Within an independent-particle absorption spectrum (r2SCAN+rVV10, shifted to HSE06's gap), WVLiS4 in Pmma, #51 is found to have a photovoltaic efficiency limit for an absorber thickness of 30 nm of 14.5 %, a theoretical absorption onset relative to the band gap of 0.33 eV, a Δn at 589 nm of 1.518 and an index of refraction n for 589 nm light of 4.13.